Formula; Case; Theory; Remark; ν_harm [cm-1]
wurtzite GaN; point defect Si_N, charge 0, Cs but nearly C3v symmetry, local vibrational mode: the 2nd highest of 3, in a phonon gap; RPBE at r2SCAN's lattice; its lab check passed, but had no case like this; 443